transition-state theory on rev-vdW-DF2//r²SCAN+rVV10 gives the reaction C4H10O3P* + H2O → BuPO3H2 + OH* at a full inhibitor layer of butylphosphonic acid (bound by BuPO3H2 → PC4H10O3* + ½ H2; 5.6 per nm²) on bare TiN(100) (1.78 nm² cell, gas at 10 Pa) (remark: r2SCAN+rVV10 missed its lab check on layers' densities and losses; a higher saddle may lie on the way; its electronic state is in doubt) a log10 of the site-normalized net reaction rate in s⁻¹ at 150 °C, with competing channels neglected of -18.6, a log10 of the site-normalized net reaction rate in s⁻¹ at 250 °C, with competing channels neglected of -14.8, a log10 of the site-normalized net reaction rate in s⁻¹ at 350 °C, with competing channels neglected of -12.2 and a log10 of the site-normalized net reaction rate in s⁻¹ at 450 °C, with competing channels neglected of -10.3.